[r²SCAN] Mg4Ni (I4/m): field gradient Vzz (Mg) = 0.95 ×10²¹ V/m², field gradient's asymmetry (Mg) = 0.11, quadrupole coupling size (Mg) = 4.57 MHz, highest NQR line (Mg) = 1.37 MHz, field gradient Vzz (Ni) = -1.59 ×10²¹ V/m², field gradient's asymmetry (Ni) = 0.00
[r²SCAN+rVV10] Cs2InSn2Br7 (I4/mmm): field gradient Vzz (Cs) = -3.13 ×10²¹ V/m², field gradient's asymmetry (Cs) = 0.00, quadrupole coupling size (Cs) = 0.260 MHz, highest NQR line (Cs) = 0.056 MHz, field gradient Vzz (In) = 0.046 ×10²¹ V/m², field gradient's asymmetry (In) = 0.00
[r²SCAN+U] Ra2LaCu2CoO7 (Pmmm): field gradient Vzz (Cu) = -8.94 ×10²¹ V/m², field gradient's asymmetry (Cu) = 0.04, quadrupole coupling size (Cu) = 47.6 MHz, highest NQR line (Cu) = 23.8 MHz, field gradient Vzz (Co) = -12.4 ×10²¹ V/m², field gradient's asymmetry (Co) = 0.44
[r²SCAN+rVV10] Cs2Rb2OI2 (I4/mmm): field gradient Vzz (I) = -1.99 ×10²¹ V/m², field gradient's asymmetry (I) = 0.00, quadrupole coupling size (I) = 33.2 MHz, highest NQR line (I) = 9.95 MHz